1. SrZnOSe (P6₃mc), hole carriers: HSE06+SOC Seebeck coefficient S at T = 900 K and doping concentration 1e+18 cm⁻³ 648 uV/K, Seebeck coefficient S at T = 900 K and doping concentration 1e+19 cm⁻³ 450 uV/K, Seebeck coefficient S at T = 900 K and doping concentration 1e+20 cm⁻³ 264 uV/K, Seebeck coefficient S at T = 900 K and doping concentration 1e+21 cm⁻³ 119 uV/K
2. Ca₂CuZn₂P₃ (P6₃/mmc), mobile electrons: r2SCAN+SOC (remark: The undoped crystal's own electrons and holes change the coefficient by 10 μV/K or more up to 10¹⁹ per cm³ at 600 K and up to 10²⁰ at 900 K, and the second set's often at heavier doping and lower temperature too. Those values, of which some even have their sign reversed, hang on the gap, and on giving electrons and holes the same relaxation time. r2SCAN usually makes a gap too narrow. HSE06 gives these bands a gap of 0.88 eV) Seebeck coefficient S at T = 900 K and doping concentration 1e+18 cm⁻³ 15 uV/K
3. Ca₂Ni₃O₈ (C2/m), hole carriers: HSE06+SOC Seebeck coefficient S at T = 900 K and doping concentration 1e+18 cm⁻³ 817 uV/K, Seebeck coefficient S at T = 900 K and doping concentration 1e+19 cm⁻³ 618 uV/K, Seebeck coefficient S at T = 900 K and doping concentration 1e+20 cm⁻³ 420 uV/K, Seebeck coefficient S at T = 900 K and doping concentration 1e+21 cm⁻³ 228 uV/K
4. LiH₃As₂O₇ (C2/m), hole carriers: HSE06+SOC (remark: The holes are so heavy that they may hop rather than move in bands, which the calculation assumes) Seebeck coefficient S at T = 900 K and doping concentration 1e+18 cm⁻³ 886 uV/K, Seebeck coefficient S at T = 900 K and doping concentration 1e+19 cm⁻³ 688 uV/K, Seebeck coefficient S at T = 900 K and doping concentration 1e+20 cm⁻³ 490 uV/K, Seebeck coefficient S at T = 900 K and doping concentration 1e+21 cm⁻³ 294 uV/K
5. CaZnOS (P6₃mc), hole carriers: HSE06+SOC Seebeck coefficient S at T = 900 K and doping concentration 1e+18 cm⁻³ 714 uV/K, Seebeck coefficient S at T = 900 K and doping concentration 1e+19 cm⁻³ 516 uV/K, Seebeck coefficient S at T = 900 K and doping concentration 1e+20 cm⁻³ 321 uV/K, Seebeck coefficient S at T = 900 K and doping concentration 1e+21 cm⁻³ 143 uV/K
6. CuScOSe (P4/nmm), mobile electrons: HSE06+SOC Seebeck coefficient S at T = 900 K and doping concentration 1e+18 cm⁻³ -789 uV/K, Seebeck coefficient S at T = 900 K and doping concentration 1e+19 cm⁻³ -591 uV/K, Seebeck coefficient S at T = 900 K and doping concentration 1e+20 cm⁻³ -393 uV/K, Seebeck coefficient S at T = 900 K and doping concentration 1e+21 cm⁻³ -198 uV/K
7. CaSn4Te5 (Immm), electrons: r2SCAN+SOC (remark: The undoped crystal's own electrons and holes change the coefficient by 10 μV/K or more up to 10¹⁸ per cm³ at 600 K and up to 10¹⁹ at 900 K, and the second set's often at heavier doping and lower temperature too. Those values, of which some even have their sign reversed, hang on the gap, and on giving electrons and holes the same relaxation time. r2SCAN usually makes a gap too narrow. HSE06 gives these bands a gap of 0.40 eV) Seebeck coefficient S at T = 900 K and doping concentration 1e+18 cm⁻³ 9 uV/K
8. Bi4SeS5 (C2/m), holes: r2SCAN+SOC (remark: The undoped crystal's own electrons and holes change the coefficient by 10 μV/K or more up to 10¹⁸ per cm³ at 300 K, up to 10²⁰ at 600 K and up to 10²⁰ at 900 K, and the second set's often at heavier doping and lower temperature too. Those values, of which some even have their sign reversed, hang on the gap, and on giving electrons and holes the same relaxation time. r2SCAN usually makes a gap too narrow. HSE06 gives these bands a gap of 0.44 eV) Seebeck coefficient S at T = 900 K and doping concentration 1e+20 cm⁻³ 30 uV/K
9. Ba₃SrSi₂ (Pmc2₁), hole carriers: r2SCAN+SOC (remark: The undoped crystal's own electrons and holes change the coefficient by 10 μV/K or more up to 10¹⁹ per cm³ at 600 K and up to 10²⁰ at 900 K, and the second set's often at heavier doping and lower temperature too. Those values, of which some even have their sign reversed, hang on the gap, and on giving electrons and holes the same relaxation time. r2SCAN usually makes a gap too narrow. HSE06 gives these bands a gap of 0.60 eV) Seebeck coefficient S at T = 900 K and doping concentration 1e+19 cm⁻³ 44 uV/K
10. Bi₄As₂S₃ (P3̄m1), hole carriers: r2SCAN+SOC (remark: The undoped crystal's own electrons and holes change the coefficient by 10 μV/K or more up to 10¹⁹ per cm³ at 300 K, up to 10²⁰ at 600 K and up to 10²⁰ at 900 K, and the second set's often at heavier doping and lower temperature too. Those values hang on the gap, and on giving electrons and holes the same relaxation time. r2SCAN usually makes a gap too narrow. HSE06 gives these bands a gap of 0.10 eV) Seebeck coefficient S at T = 900 K and doping concentration 1e+18 cm⁻³ 29 uV/K, Seebeck coefficient S at T = 900 K and doping concentration 1e+19 cm⁻³ 40 uV/K, Seebeck coefficient S at T = 900 K and doping concentration 1e+20 cm⁻³ 131 uV/K
11. SrP₈N₁₄ (Cmcm), mobile electrons: HSE06+SOC Seebeck coefficient S at T = 900 K and doping concentration 1e+18 cm⁻³ -639 uV/K, Seebeck coefficient S at T = 900 K and doping concentration 1e+19 cm⁻³ -441 uV/K, Seebeck coefficient S at T = 900 K and doping concentration 1e+20 cm⁻³ -248 uV/K, Seebeck coefficient S at T = 900 K and doping concentration 1e+21 cm⁻³ -89 uV/K
12. Bi₄GeTe₇ (P3̄m1), hole carriers: r2SCAN+SOC (remark: The undoped crystal's own electrons and holes change the coefficient by 10 μV/K or more up to 10¹⁹ per cm³ at 300 K, up to 10²⁰ at 600 K and up to 10²⁰ at 900 K, and the second set's often at heavier doping and lower temperature too. Those values hang on the gap, and on giving electrons and holes the same relaxation time. r2SCAN can close a real gap. HSE06 gives these bands a gap of 0.01 eV) Seebeck coefficient S at T = 900 K and doping concentration 1e+18 cm⁻³ 6 uV/K, Seebeck coefficient S at T = 900 K and doping concentration 1e+19 cm⁻³ 24 uV/K
13. BiCuO₂ (C2/m), hole carriers: HSE06+SOC Seebeck coefficient S at T = 900 K and doping concentration 1e+18 cm⁻³ 825 uV/K, Seebeck coefficient S at T = 900 K and doping concentration 1e+19 cm⁻³ 627 uV/K, Seebeck coefficient S at T = 900 K and doping concentration 1e+20 cm⁻³ 429 uV/K, Seebeck coefficient S at T = 900 K and doping concentration 1e+21 cm⁻³ 231 uV/K
14. 2H-AgAlO₂, mobile electrons: HSE06+SOC Seebeck coefficient S at T = 900 K and doping concentration 1e+21 cm⁻³ -74 uV/K
15. BaTeF₆ (Fdd2), hole carriers: HSE06+SOC (remark: The holes are so heavy that they may hop rather than move in bands, which the calculation assumes) Seebeck coefficient S at T = 900 K and doping concentration 1e+18 cm⁻³ 823 uV/K, Seebeck coefficient S at T = 900 K and doping concentration 1e+19 cm⁻³ 624 uV/K, Seebeck coefficient S at T = 900 K and doping concentration 1e+20 cm⁻³ 426 uV/K, Seebeck coefficient S at T = 900 K and doping concentration 1e+21 cm⁻³ 226 uV/K
16. TlHgAsS3 (Cmce), electrons: r2SCAN+SOC Seebeck coefficient S at T = 900 K and doping concentration 1e+21 cm⁻³ -108 uV/K
17. Ca2B2O5 (P212121), electrons: HSE06+SOC Seebeck coefficient S at T = 900 K and doping concentration 1e+18 cm⁻³ -557 uV/K, Seebeck coefficient S at T = 900 K and doping concentration 1e+19 cm⁻³ -360 uV/K, Seebeck coefficient S at T = 900 K and doping concentration 1e+20 cm⁻³ -174 uV/K
18. SrB₂C₂ (I4/mcm), mobile electrons: HSE06+SOC Seebeck coefficient S at T = 900 K and doping concentration 1e+18 cm⁻³ -250 uV/K
19. BaCuSb (P6₃/mmc), hole carriers: r2SCAN+SOC (remark: The undoped crystal's own electrons and holes change the coefficient by 10 μV/K or more up to 10²⁰ per cm³ at 300 K, up to 10²⁰ at 600 K and up to 10²⁰ at 900 K, and the second set's often at heavier doping and lower temperature too. Those values, of which some even have their sign reversed, hang on the overlap, and on giving electrons and holes the same relaxation time. r2SCAN can close a real gap. HSE06 gives these bands no gap) Seebeck coefficient S at T = 900 K and doping concentration 1e+18 cm⁻³ 3 uV/K
20. LuScO₃ (P6₃/mmc), hole carriers: HSE06+SOC Seebeck coefficient S at T = 900 K and doping concentration 1e+18 cm⁻³ 798 uV/K, Seebeck coefficient S at T = 900 K and doping concentration 1e+19 cm⁻³ 600 uV/K, Seebeck coefficient S at T = 900 K and doping concentration 1e+20 cm⁻³ 403 uV/K, Seebeck coefficient S at T = 900 K and doping concentration 1e+21 cm⁻³ 218 uV/K
21. cubic perovskite AgZnF₃, hole carriers: HSE06+SOC Seebeck coefficient S at T = 900 K and doping concentration 1e+18 cm⁻³ 955 uV/K, Seebeck coefficient S at T = 900 K and doping concentration 1e+19 cm⁻³ 757 uV/K, Seebeck coefficient S at T = 900 K and doping concentration 1e+20 cm⁻³ 558 uV/K, Seebeck coefficient S at T = 900 K and doping concentration 1e+21 cm⁻³ 361 uV/K
22. Cs₂CdFe(CN)₆ (Fm3̄m), mobile electrons: HSE06+SOC Seebeck coefficient S at T = 900 K and doping concentration 1e+18 cm⁻³ -593 uV/K, Seebeck coefficient S at T = 900 K and doping concentration 1e+19 cm⁻³ -396 uV/K, Seebeck coefficient S at T = 900 K and doping concentration 1e+20 cm⁻³ -217 uV/K, Seebeck coefficient S at T = 900 K and doping concentration 1e+21 cm⁻³ -139 uV/K
23. tetradymite (Bi₂Te₂S) (R3̄m), mobile electrons: r2SCAN+SOC (remark: The undoped crystal's own electrons and holes change the coefficient by 10 μV/K or more up to 10¹⁸ per cm³ at 300 K, up to 10¹⁹ at 600 K and up to 10¹⁹ at 900 K, and the second set's often at heavier doping and lower temperature too. Those values hang on the gap, and on giving electrons and holes the same relaxation time. r2SCAN usually makes a gap too narrow. HSE06 gives these bands a gap of 0.18 eV) Seebeck coefficient S at T = 900 K and doping concentration 1e+18 cm⁻³ -38 uV/K
24. C₁₁H₉CuIN₃O (P1̄), hole carriers: r2SCAN+SOC (remark: The undoped crystal's own electrons and holes change the coefficient by 10 μV/K or more up to 10¹⁹ per cm³ at 900 K, and the second set's often at heavier doping and lower temperature too. Those values, of which some even have their sign reversed, hang on the gap, and on giving electrons and holes the same relaxation time. r2SCAN usually makes a gap too narrow. HSE06 gives these bands a gap of 2.62 eV; The holes are so heavy that they may hop rather than move in bands, which the calculation assumes) Seebeck coefficient S at T = 900 K and doping concentration 1e+19 cm⁻³ 223 uV/K, Seebeck coefficient S at T = 900 K and doping concentration 1e+21 cm⁻³ 164 uV/K